Li18ZnNi3Mn4(CO3)8F18 (P-1) was studied in derived from harmonic phonons (r²SCAN, with PBEsol+U's Born charges), where its r2SCAN harmonic volumetric specific heat at 298 K equals 3.26 MJ/(m³·K).